First-principles data

HfO2 (Pca21), Al on Hf's site, net spin 1 μB at charge 0 and 0 μB at charge -1 by r2SCAN meta-GGA (remark: the same atoms are lower as another defect; such barriers missed their lab check, and real ones can be far lower) -> classical capture barrier from the configuration-coordinate curves (electron capture at charge 0) 1.79 eV
β-Ga2O3 (C2/m), N on O's site next to a vacancy of Ga, on the Ga site with 4 O neighbours at a mean 1.84 Å and the O site with 3 Ga neighbours at a mean 1.87 Å, net spin 2 μB at charge 0 and 1 μB at charge -1 by HSE06 hybrid DFT (remark: one charge is never the lowest (negative U); the host also self-traps holes; from an extrapolated curve; such barriers missed their lab check, and real ones can be far lower) -> classical capture barrier from the configuration-coordinate curves (hole capture at charge -1) 0.47 eV